Calculated properties

| Compound | Symmetry | Case | Method | Remark | Result |
|---|---|---|---|---|---|
| GaAs | F-43m | C on As's site at the As core of the perfect 60° dislocation, Burgers vector 1/2⟨110⟩, line along ⟨110⟩, glide plane (111), core structure: glide set, with a 5/7 ring and a single period, one defect per 16.0 Å of line | HSE06 on r2SCAN geometries | not checked against measurements; includes the potential of a charged line, which depends on the cell | +1/-1 charge-state transition energy at the dislocation core, referenced to the bulk valence band edge 0.63 eV |
| GaN | P63mc, hexagonal | substitutional P on the N site at a mixed-type threading dislocation with b = a + c, Burgers vector 1/3⟨11-23⟩, line along [0001], glide plane (1-100), lowest core structure found, one defect per 10.4 Å of line | DFT (r2SCAN) | not checked against measurements | +2/+1 charge-state transition energy at the dislocation core, referenced to the bulk valence band edge 0.86 eV; +1/0 charge-state transition energy at the dislocation core, referenced to the bulk valence band edge 0.87 eV |